Simulation summary

| Crystal | Symmetry | System | Method | Result |
|---|---|---|---|---|
| hafnium (Hf) | No. 225 | (110) surface, 14.0 Å thick layer | PBEsol | avg. NN distance rNN 3.036 Å; distance between the top and bottom atomic planes of the slab 12.21 Å; smallest interatomic separation 2.980 Å |
| tetradymite-type Bi₂SeTe₂ | No. 166 | two-dimensional crystal, 2-layer stack | vdW-DF2 | cleavage energy 0.25 J m⁻² |